Computed values

VASP (PBEsol, Makov-Payne) run on isolated Sn center in HfO2:Sn for Δμ(O) = −2 eV (remark: Fermi level 2 eV below the conduction edge) finished: E^f = 0.459 eV
Our DFT code (r2SCAN, Freysoldt) run on lone Ti in Y2O3 at Δμ(O) = −2 eV (remark: Fermi level 2 eV below the conduction edge) finished: E^f = 1.04 eV
VASP (PBEsol, Makov-Payne) run on fourfold vacancy in ZrO2 at Δμ(O) = −1.85 eV (remark: Fermi level 2 eV below the conduction edge) finished: E^f = 2.55 eV